1. interstitial F near the interface of SiO2 on Si(001) (model 2), 1.3 Å into the Si from interface 1, bonded to 2 Si at charge +1, bonded to 1 Si at charge -1: DFT-r2SCAN (remark: one site in one model; a metastable level in HSE06; includes a wider rearrangement of the stack; the defect moves or rebonds away from this site; the same calculation in HSE06 missed its lab check) thermodynamic charge-state transition energy (+1/0) from the top of the silicon valence band 0.38 eV
2. O vacancy with added F near the Si4O5N2/Si(001) interface, 1.5 Å deep in a-Si4O5N2, measured from interface 1: DFT-HSE06 (remark: one site in one model; the passivant doesn't stay bonded at the defect; this method missed its lab check) thermodynamic charge-state transition energy (+1/-1) from the top of the silicon valence band 0.78 eV